Calculated properties

Within HSE06@PBE, a corundum-type indium sesquioxide(0001) slab (9.7 Å film) is found to have a calculated lowest direct band-gap energy E_dir of 2.830 eV. When bulk In2O3 (bixbyite, Ia-3) is measured, the optical gap is 3.71 eV. Bi1 Co4 Sb3 Zr4 [P-43m] was studied in GGA-PBEsol, where its average volume per atom equals 19 Å^3/atom.